r2SCAN+D3(BJ) gives intermetallic Sc2ZnAl (P4/mmm) ((110)-plane biaxial strain: +3%) a density of states within about 0.2 eV of the Fermi energy of 0.596 states/eV per atom, an average Fermi velocity of 3.830 10⁵ m/s, a ΔE vs. the undeformed cell of 19.79 meV per atom and an average in-plane normal stress (+ tensile, − compressive) of 5.309 GPa.

PBEsol predicts that orthorhombic NiGe (Pnma) (uniaxial strain ε = -1% along [001]) has a density of states within about 0.2 eV of the Fermi energy of 0.288 states/eV per atom, a ΔE vs. the undeformed cell of 0.461 meV per atom and a uniaxial stress (tension positive) of -1.145 GPa.

PBEsol gives intermetallic VCu3 (Pm-3m) a density of states within about 0.2 eV of the Fermi energy of 0.666 states/eV per atom, an average Fermi velocity of 3.539 10⁵ m/s, a degree of spin polarisation around E_F of -13.52 % and a maximum local spin moment of 2.084 Bohr magnetons.

PBEsol predicts that intermetallic RuCo5 (P-62m) has a density of states within about 0.2 eV of the Fermi energy of 1.471 states/eV per atom, a degree of spin polarisation around E_F of 13.65 % and a maximum local spin moment of 1.339 Bohr magnetons.

LDA predicts that intermetallic Mg4ScAg (P4/mmm) has a density of states within about 0.2 eV of the Fermi energy of 0.722 states/eV per atom.

N12 predicts that PtNiSi (platinum nickel silicide) (P3m1) (uniaxial strain ε = +1.2% along [1-100]) has a density of states within about 0.2 eV of the Fermi energy of 0.433 states/eV per atom, a ΔE vs. the undeformed cell of 0.534 meV per atom and a uniaxial stress (tension positive) of 1.250 GPa.

r2SCAN gives Cu4BP (P4/mmm) (on the lattice of Ni4BP) a density of states within about 0.2 eV of the Fermi energy of 0.358 states/eV per atom, a ħω_p (directional average) of 8.491 eV, a free-carrier plasma energy in the ab plane of 8.592 eV, an unscreened plasma frequency along c of 8.286 eV, a (ρλ)_avg over directions of 6.162 10⁻¹⁶ Ω m² and a basal-plane ρλ of 5.977 10⁻¹⁶ Ω m².

PBEsol gives intermetallic ZrIrGa5 (P4/mmm) a density of states within about 0.2 eV of the Fermi energy of 0.376 states/eV per atom, an arithmetic mean of the Voigt and Reuss shear moduli of 50.19 GPa, a Hill Young's modulus E_H of 132.7 GPa, an elastic constant C11 of 204.7 GPa, an elastic constant C12 of 58.84 GPa and an elastic constant C13 of 99.27 GPa.

r2SCAN gives intermetallic Hf3Ni2Ga (P4/mmm) a density of states within about 0.2 eV of the Fermi energy of 0.721 states/eV per atom, a ħω_p (directional average) of 4.040 eV, a free-carrier plasma energy in the ab plane of 4.217 eV, an unscreened plasma frequency along c of 3.659 eV, a (ρλ)_avg over directions of 12.79 10⁻¹⁶ Ω m² and a basal-plane ρλ of 11.50 10⁻¹⁶ Ω m².

r2SCAN gives Ni3ZnAl2 (P4/mmm) a density of states within about 0.2 eV of the Fermi energy of 0.464 states/eV per atom, a ħω_p (directional average) of 6.513 eV, a free-carrier plasma energy in the ab plane of 6.515 eV, an unscreened plasma frequency along c of 6.509 eV, a (ρλ)_avg over directions of 7.639 10⁻¹⁶ Ω m² and a basal-plane ρλ of 7.432 10⁻¹⁶ Ω m².

LDA gives intermetallic ZrAgIn (P63/mmc) a density of states within about 0.2 eV of the Fermi energy of 0.772 states/eV per atom.

LDA gives intermetallic Ba2Zn2Al (Immm) (at the lattice parameters of Sr2Zn2Al) a density of states within about 0.2 eV of the Fermi energy of 0.728 states/eV per atom.